Computed values

monoclinic Ag2NaInBr4 [#10] (using the K2NaInBr4 cell parameters) was studied in TASK, where its calculated band gap equals 3.56 eV.
Within r²SCAN, cubic Sn3InO [#221] (-2% biaxial strain parallel to (001)) (remark: without LO-TO splitting) is found to have a highest zone-center phonon frequency of 87 cm-1.
Within ωB97X, LiZnP [F-43m] (at 3 GPa) is found to have a calculated smallest direct gap of 7.420 eV.
Within HSE, tetragonal NbWMo2Si8 [#123] is found to have a lowest optical phonon at the zone centre (negative if imaginary) of 105.9 cm⁻¹.
tetragonal Ti2MoGa [#123] was studied in r²SCAN, where its density equals 6.896 g/cm³, its mean distance to the nearest neighbour equals 2.723 Å, its lattice constant a equals 3.248 Å, its lattice constant c equals 5.967 Å and its mean distance from the Ga site to its 14 nearest neighbours equals 2.937 Å.
monoclinic RbTaSCl4 [#5] was studied in GGA-PBEsol, where its static dielectric constant equals 8.0.
Zr2CAs [R3m] was studied in PET-MAD-S 1.6 (machine-learned potential), where its elastic constant C44 equals 116.3 GPa, its Poisson's ratio (Hill average) equals 0.228, its longitudinal speed of sound in a polycrystal equals 6.431 km/s, its transverse speed of sound in a polycrystal equals 3.819 km/s and its elastic Debye temperature equals 495.5 K.
Na2SrSbH [P4/mmm] was studied in rev-vdW-DF2, where its volume equals 23.7 Å³/atom.
zinc-blende BeS [F-43m] (+1% uniaxial strain along [110]) was studied in HSE06+BSE, where its binding energy of the lowest direct exciton equals 0.337 eV, its energy of the lowest bright exciton equals 6.307 eV and its refractive index at 589 nm with excitons equals 2.497.
tetragonal SiPtO4 [#109] was studied in r²SCAN, where its mean electron effective mass equals 0.55 m_e.
Within optPBE-vdW, orthorhombic ZrTa2C [#65] (+1% biaxial strain parallel to (001)) is found to have a density of states within about 0.2 eV of the Fermi level of 0.565 states/eV per atom, a mean Fermi velocity of 3.458 10⁵ m/s, an energy relative to the unstrained cell of 4.080 meV/atom and a mean in-plane stress, positive in tension of 3.980 GPa.
Within LDA, AuSeH [P-1] is found to have a density of states within about 0.2 eV of the Fermi level of 0.049 states/eV per atom.
tetragonal CoPb2 [#140] was studied in r²SCAN (remark: without LO-TO splitting), where its highest zone-center phonon frequency equals 145 cm-1.
hexagonal La2CSe [#194] was studied in r²SCAN (remark: doubtful: the gap is so narrow that the bands may be inverted), where its mean electron effective mass equals 0.24 m_e.
Within rev-vdW-DF2, Ga5Si [P-62m] is found to have a calculated band gap of 0.00 eV.
rhombohedral ZrTaC [#160] was studied in r²SCAN, where its density of states within about 0.2 eV of the Fermi level equals 0.602 states/eV per atom, its mean Fermi velocity equals 4.295 10⁵ m/s, its Drude plasma energy (mean over directions) equals 4.734 eV, its Drude plasma energy (in the basal plane) equals 4.403 eV, its Drude plasma energy (along c) equals 5.335 eV and its resistivity times mean free path, ρλ (mean over directions) equals 10.70 10⁻¹⁶ Ω m².
orthorhombic PbSe2 (lead diselenide) [#58] was studied in HSE, where its volume equals 32.2 Å³/atom.
Within AM05, monoclinic BaCrSO [#11] is found to have a density of states within about 0.4 eV of the Fermi level of 0.668 states/eV per atom and a largest spin moment on one atom of 2.506 μB.
Within HSE, Ta4AuC2S [P-6m2] (remark: doubtful: it includes the strain energy of another functional's geometry) is found to have a formation energy of -0.70 eV/atom.
Within DD-RSH-CAM+SOC, tetragonal Cs2KZrOH5 [#107] is found to have a calculated smallest direct gap of 5.355 eV.
cubic Na3SeO4F [#215] was studied in SevenNet-0 (machine-learned potential) (remark: without LO-TO splitting), where its highest zone-center phonon frequency equals 822 cm-1.
Within r2SCAN+rVV10, orthorhombic TaRuAl [#74] is found to have a volume of 15.1 Å³/atom.
ZrTeS4 [P2/m] was studied in rev-vdW-DF2, where its formation energy equals -0.86 eV/atom.
Within vdW-DF-cx, Ta2CrMn3 [R-3m] is found to have a net magnetic moment of 0.42 μB/atom.